First-principles data

Within DFT (PBEsol), tetragonal Pu₂Pt₂In (P4/mbm, #127) (remark: not the ground state) is found to have a lattice parameter a of 7.553 Å, a lattice constant c of 3.775 Å, a ρ_calc of 15.31 g/cc, a mean NN distance of 2.853 Å and a closest atom–atom distance of 2.826 Å.